clean (0001) surface of ruthenium, reaction HfCl4 → HfCl4* (between the inhibitors) at a full inhibitor layer of (dimethylamino)dimethyl(octyl)silane (bound by SiMe2(nOct)(NMe2) → SiC12H28N* + ½ H2; 1.9 per nm²), 1.57 nm² periodic slab model
functional: optB88-vdW//r2SCAN+rVV10
remark: not checked against measurements; the inhibitors move aside, over an unknown barrier; the top may be a constrained point on the way into the layer
transition-state energy (relative to the separated reactants): -1.00 eV
activation barrier (from the adsorbed state): -0.08 eV